Computed values

formula, functional, energy per unit interface area [J/m2]
β-Ga2O3(100)–ScPd3 interface, r2SCAN meta-GGA, -0.97